DFT results

Within harmonic transition-state theory on r2SCAN+rVV10//rev-vdW-DF2, dissociation of adsorbed SiHI2 into adsorbed SiHI and an adsorbed I atom on Si-terminated MnP-type RhSi(011) (axes b < a < c) (remark: the same calculation in rev-vdW-DF2 missed its lab check on barriers) is found to have a log10(k_f/s⁻¹) at 200 °C of 12.3, a log10(k_f/s⁻¹) at 300 °C of 12.4, a log10(k_f/s⁻¹) at 400 °C of 12.4 and a log10 of the site-normalized backward rate constant in s⁻¹ at unit coverages, 300 °C of 10.0.
Within harmonic transition-state theory on r2SCAN+rVV10//rev-vdW-DF2, the reaction Ti(HN(CH3)2)(N(CH3)2)(NH2)* → Ti(N(CH3)2)(NH2)* + HN(CH3)2* on N/Ti-terminated TiN(100) (remark: the same calculation in rev-vdW-DF2 missed its lab check on barriers) is found to have a log10(k_f/s⁻¹) at 200 °C of 7.2, a log10(k_f/s⁻¹) at 300 °C of 8.4, a log10(k_f/s⁻¹) at 400 °C of 9.3 and a log10 of the site-normalized backward rate constant in s⁻¹ at unit coverages, 300 °C of 7.4.
Within harmonic transition-state theory on rev-vdW-DF2, chlorine transfer from adsorbed SiH2Cl to the Si-terminated TiSi(210) surface (b < c < a setting) to form adsorbed SiH2 (remark: this method missed its lab check on barriers) is found to have a log10(k_f/s⁻¹) at 200 °C of 12.2, a log10(k_f/s⁻¹) at 300 °C of 12.3, a log10(k_f/s⁻¹) at 400 °C of 12.4 and a log10 of the site-normalized backward rate constant in s⁻¹ at unit coverages, 300 °C of 10.7.
the reaction CH3O* → CH3* + O* on Si-terminated IrSi(011) (axes b < a < c) was studied in harmonic transition-state theory on RPBE//rev-vdW-DF2, where its log10(k_f/s⁻¹) at 200 °C equals -12.4, its log10(k_f/s⁻¹) at 300 °C equals -8.1, its log10(k_f/s⁻¹) at 400 °C equals -5.1 and its log10 of the site-normalized backward rate constant in s⁻¹ at unit coverages, 300 °C equals -6.8.
SiC* -> C* + Si* on Al-terminated Al3Ti(110) was studied in harmonic transition-state theory on rev-vdW-DF2 (remark: this method missed its lab check on barriers), where its log10(k_f/s⁻¹) at 200 °C equals 2.2, its log10(k_f/s⁻¹) at 300 °C equals 4.1, its log10(k_f/s⁻¹) at 400 °C equals 5.4 and its log10 of the site-normalized backward rate constant in s⁻¹ at unit coverages, 300 °C equals 9.5.
Within harmonic transition-state theory on RPBE//rev-vdW-DF2, the reaction AlHI2* → AlI2* + H* on Mo(110) (remark: a bond is so stretched that an adsorbate may be little more than its pieces; no saddle, as the path falls straight to the products; a reactant or product has no intact minimum; further bonds break past the saddle) is found to have a log10(k_f/s⁻¹) at 200 °C of 11.6, a log10(k_f/s⁻¹) at 300 °C of 11.8 and a log10(k_f/s⁻¹) at 400 °C of 12.0.
Within harmonic transition-state theory on rev-vdW-DF2, the reaction SiCl3F* → SiCl2F* + Cl* on Ni/Si-terminated NiSi(111) (remark: this method missed its lab check on barriers) is found to have a log10(k_f/s⁻¹) at 200 °C of 6.4, a log10(k_f/s⁻¹) at 300 °C of 7.4, a log10(k_f/s⁻¹) at 400 °C of 8.2, a log10 of the site-normalized backward rate constant in s⁻¹ at unit coverages, 300 °C of -4.9 and a log10 of the fraction of gas-phase collisions with the surface that lead to reaction at 300 °C of -5.6.
Within harmonic transition-state theory on RPBE//rev-vdW-DF2, the CH3C(CH2)CH2 + O → CH3C(CH)CH2 + OH reaction with all species adsorbed on W(110) is found to have a lg(k_f/s⁻¹) at 200 °C, site-normalised, unit coverages of -1.1, a lg(k_f/s⁻¹) at 300 °C, site-normalised, unit coverages of 1.4, a lg(k_f/s⁻¹) at 400 °C, site-normalised, unit coverages of 3.1 and a log10 of the site-normalized backward rate constant in s⁻¹ at unit coverages, 300 °C of 8.3.
Within harmonic transition-state theory on rev-vdW-DF2, the reaction cyclo[CCHCH(O)CHCHCH]* → CHCHCHCCHCHO* on Ir(111) (remark: this method missed its lab check on barriers) is found to have a log10(k_f/s⁻¹) at 200 °C of 3.0, a log10(k_f/s⁻¹) at 300 °C of 4.8, a log10(k_f/s⁻¹) at 400 °C of 6.2 and a log₁₀ of the backward rate constant k_b (s⁻¹) at 300 °C of -0.7.
Within harmonic transition-state theory on r2SCAN+rVV10//rev-vdW-DF2, the reaction AlH2(MeCp)* → AlH2* + (MeCp)* on Al/Sc-terminated Al3Sc(111) (remark: the same calculation in rev-vdW-DF2 missed its lab check on barriers; DFT didn't follow the whole path) is found to have a log10(k_f/s⁻¹) at 200 °C of 8.4, a log10(k_f/s⁻¹) at 300 °C of 9.2, a log10(k_f/s⁻¹) at 400 °C of 9.7, a log10 of the site-normalized backward rate constant in s⁻¹ at unit coverages, 300 °C of 2.8 and a log10 of the fraction of gas-phase collisions with the surface that lead to reaction at 300 °C of 0.0.
the reaction CH4* → CH3* + H* on Pt(111) was studied in harmonic transition-state theory on r2SCAN+rVV10//rev-vdW-DF2 (remark: the same calculation in rev-vdW-DF2 missed its lab check on barriers), where its log10(k_f/s⁻¹) at 200 °C equals 6.4, its log10(k_f/s⁻¹) at 300 °C equals 7.2, its log10(k_f/s⁻¹) at 400 °C equals 7.8, its log10 of the site-normalized backward rate constant in s⁻¹ at unit coverages, 300 °C equals 5.6 and its log10 of the fraction of gas-phase collisions with the surface that lead to reaction at 300 °C equals -3.8.
the conversion of Ta(CH3O)2N* + H* to Ta(CH3O)N* + CH3OH* on the N termination of ε-TaN(10-11) was studied in harmonic transition-state theory on r2SCAN+rVV10//rev-vdW-DF2 (remark: the same calculation in rev-vdW-DF2 missed its lab check on barriers; the saddle is only one stage's, and another may be higher; DFT didn't follow the whole path), where its lg(k_f/s⁻¹) at 200 °C, site-normalised, unit coverages equals -13.6, its lg(k_f/s⁻¹) at 300 °C, site-normalised, unit coverages equals -8.8, its lg(k_f/s⁻¹) at 400 °C, site-normalised, unit coverages equals -5.4 and its log10 of the site-normalized backward rate constant in s⁻¹ at unit coverages, 300 °C equals 8.8.
SiHCl* → SiH* + Cl* on the Si-terminated tetragonal WSi2(112) surface was studied in harmonic transition-state theory on optB88-vdW//rev-vdW-DF2 (remark: the same calculation in rev-vdW-DF2 missed its lab check on barriers), where its log10(k_f/s⁻¹) at 200 °C equals 9.6, its log10(k_f/s⁻¹) at 300 °C equals 10.0 and its log10(k_f/s⁻¹) at 400 °C equals 10.4.
the reaction Ru(tmm)(CO)3* → Ru(CH2C(CH)CH2)(CO)3* + H* on Ru(10-15) (tmm: trimethylenemethane) was studied in harmonic transition-state theory on r2SCAN+rVV10//rev-vdW-DF2 (remark: the same calculation in rev-vdW-DF2 missed its lab check on barriers; it probably has a faster way to split), where its log10(k_f/s⁻¹) at 200 °C equals 7.3, its log10(k_f/s⁻¹) at 300 °C equals 8.4, its log10(k_f/s⁻¹) at 400 °C equals 9.2, its log10 of the site-normalized backward rate constant in s⁻¹ at unit coverages, 300 °C equals 0.8 and its log10 of the fraction of gas-phase collisions with the surface that lead to reaction at 300 °C equals 0.0.
Within harmonic transition-state theory on r2SCAN+rVV10//rev-vdW-DF2, the reaction MoOCl4* + Si* → MoOCl3* + SiCl* on Mo/Si-terminated tetragonal MoSi2(110) (remark: the same calculation in rev-vdW-DF2 missed its lab check on barriers; the barrier may be too low, as DFT didn't follow the whole path) is found to have a lg(k_f/s⁻¹) at 200 °C, site-normalised, unit coverages of 2.9, a lg(k_f/s⁻¹) at 300 °C, site-normalised, unit coverages of 4.6, a lg(k_f/s⁻¹) at 400 °C, site-normalised, unit coverages of 5.7 and a log10 of the site-normalized backward rate constant in s⁻¹ at unit coverages, 300 °C of 0.3.
the dissociation of Al(CH3CH(CH2)CH3)F* into Al(CH3CH(CH2)CH3)* and F* on Al/Co-terminated CoAl(110) was studied in harmonic transition-state theory on rev-vdW-DF2 (remark: this method missed its lab check on barriers), where its log10(k_f/s⁻¹) at 200 °C equals 6.3, its log10(k_f/s⁻¹) at 300 °C equals 7.4, its log10(k_f/s⁻¹) at 400 °C equals 8.2 and its log10 of the site-normalized backward rate constant in s⁻¹ at unit coverages, 300 °C equals 12.1.
Within harmonic transition-state theory on RPBE//rev-vdW-DF2, the reaction Ti(CH3)* → Ti(CH2)* + H* on Al-terminated γ-TiAl(110) (remark: may include the slab's own magnetism; the barrier may be too low, as DFT didn't follow the whole path) is found to have a log10(k_f/s⁻¹) at 200 °C of 4.8, a log10(k_f/s⁻¹) at 300 °C of 6.2 and a log10(k_f/s⁻¹) at 400 °C of 7.2.
Within harmonic transition-state theory on optB88-vdW//rev-vdW-DF2, the elementary step CH3CH2CH2CH2* + * → CH3CH2CH2CH* + H* on Rh(211) (remark: the same calculation in rev-vdW-DF2 missed its lab check on barriers) is found to have a log10(k_f/s⁻¹) at 200 °C of 10.4, a log10(k_f/s⁻¹) at 300 °C of 10.9, a log10(k_f/s⁻¹) at 400 °C of 11.3 and a log10 of the site-normalized backward rate constant in s⁻¹ at unit coverages, 300 °C of 8.3.
Within harmonic transition-state theory on optB88-vdW//rev-vdW-DF2, the reaction Cu(CF3C(O)CC(CF3)O)(cod)* → Cu(cod)* + CF3C(O)CC(CF3)O* on Al-terminated θ-CuAl2(001) (cod: 1,5-cyclooctadiene) (remark: the same calculation in rev-vdW-DF2 missed its lab check on barriers; the barrier may be far too high, as the path may not begin at the reactant's lowest pose) is found to have a log10(k_f/s⁻¹) at 200 °C of 9.7, a log10(k_f/s⁻¹) at 300 °C of 10.7, a log10(k_f/s⁻¹) at 400 °C of 11.4 and a log10 of the site-normalized backward rate constant in s⁻¹ at unit coverages, 300 °C of 4.7.
Within harmonic transition-state theory on RPBE//rev-vdW-DF2, the reaction Ru(Me-amd)2(CO)2* → Ru(CH3NC(CH3)NCH2)(Me-amd)(CO)2* + H* on Ru/Si-terminated CsCl-type RuSi(110) (Me-amd: N,N'-dimethylacetamidinate) (remark: no saddle, and the path may rise further; the reactant is unbound in this method, so this means little) is found to have a log10(k_f/s⁻¹) at 200 °C of 5.7, a log10(k_f/s⁻¹) at 300 °C of 6.2 and a log10(k_f/s⁻¹) at 400 °C of 6.6.
surface decomposition of MoCl5* to MoCl4* + Cl* on the Si termination of Mo3Si(110) was studied in harmonic transition-state theory on r2SCAN+rVV10//rev-vdW-DF2 (remark: the same calculation in rev-vdW-DF2 missed its lab check on barriers; the saddle has no imaginary mode on a rigid slab; it probably has a faster way to split), where its log10(k_f/s⁻¹) at 200 °C equals 9.1, its log10(k_f/s⁻¹) at 300 °C equals 9.7, its log10(k_f/s⁻¹) at 400 °C equals 10.2, its log10 of the site-normalized backward rate constant in s⁻¹ at unit coverages, 300 °C equals 7.5 and its log10 of the fraction of gas-phase collisions with the surface that lead to reaction at 300 °C equals 0.0.
Within harmonic transition-state theory on optB88-vdW//rev-vdW-DF2, CoH(PF3)3* dissociation to CoH(PF3)2* + PF3* on CoSi2(111)-Si (remark: the same calculation in rev-vdW-DF2 missed its lab check on barriers) is found to have a log10(k_f/s⁻¹) at 200 °C of 5.8, a log10(k_f/s⁻¹) at 300 °C of 7.2, a log10(k_f/s⁻¹) at 400 °C of 8.2 and a log10 of the site-normalized backward rate constant in s⁻¹ at unit coverages, 300 °C of 0.8.
the reaction Ni(tmeda)Cl2* → Ni(CH3N(CH3)CH2CHN(CH3)CH3)Cl2* + H* on Ni-terminated δ-Ni2Si(100) (axes b < a < c) (tmeda: tetramethylethylenediamine) was studied in harmonic transition-state theory on RPBE//rev-vdW-DF2 (remark: may be bound too weakly, as this method favours another spin), where its log10(k_f/s⁻¹) at 200 °C equals 5.7, its log10(k_f/s⁻¹) at 300 °C equals 7.3, its log10(k_f/s⁻¹) at 400 °C equals 8.4, its log10 of the site-normalized backward rate constant in s⁻¹ at unit coverages, 300 °C equals 3.5 and its log10 of the fraction of gas-phase collisions with the surface that lead to reaction at 300 °C equals -3.3.
Within harmonic transition-state theory on RPBE//rev-vdW-DF2, the reaction CH4* → CH3* + H* on Al/Ni-terminated NiAl(110) precovered with 8.5 CH3 per nm² (surface cell area 0.94 nm²) (remark: the barrier may be too high, as the path starts above the reactants' lowest state) is found to have a log10(k_f/s⁻¹) at 200 °C of -22.1, a log10(k_f/s⁻¹) at 300 °C of -16.6, a log10(k_f/s⁻¹) at 400 °C of -12.7, a log10 of the site-normalized backward rate constant in s⁻¹ at unit coverages, 300 °C of 6.5 and a log10 of the reactive uptake coefficient at 300 °C, excluding site blocking by the layer of -29.9.